Simulation summary

a Σ5(310) grain boundary in Mo with C in hole 2 by PET-MAD (a learned potential) -> per-defect segregation energy -2.15 eV, grain-boundary energy γ_GB -0.555 J/m2, GB excess volume 0.369 Å
Σ13(134) boundary of Cu with C segregated to both interstitial position 1 and the compact substitutional site by r²SCAN (our DFT code, on a learned potential's structure, mesh ang: 32) -> per-defect segregation energy -1.32 eV, grain-boundary energy γ_GB -0.353 J/m2
a (20-21) grain boundary in Ru with C for its tight atom by r²SCAN (our DFT code, on a learned potential's structure, coarse mesh) -> per-defect segregation energy 0.172 eV, grain-boundary energy γ_GB 1.12 J/m2
S-doped Cu Σ9(221) grain boundary (small-volume substitutional site) by r²SCAN (VASP, on a learned potential's structure, coarse mesh) -> per-defect segregation energy -0.433 eV
Σ11(332) Mo grain boundary with O segregated to interstitial site 1 by PET-MAD (a learned potential) -> per-defect segregation energy -2.43 eV, GB excess volume 0.384 Å
a Σ7 twist (0001) grain boundary in Ru with S in hole 2 and its roomy atom taken out by PET-MAD (a learned potential) -> per-defect segregation energy -1.73 eV, grain-boundary energy γ_GB 0.657 J/m2, GB excess volume 0.396 Å
(10-15) GB in Ru with interstitial C at site 3 and with S and C substituting for Ru at the expanded and compressed sites, respectively by PET-MAD (a learned potential) -> per-defect segregation energy -0.582 eV, grain-boundary energy γ_GB 0.826 J/m2, GB excess volume 0.945 Å
Ru (21-30) grain boundary with substitutional O at the loose site by PET-MAD (a learned potential) -> per-defect segregation energy -0.384 eV, grain-boundary energy γ_GB 1.30 J/m2, GB excess volume 0.805 Å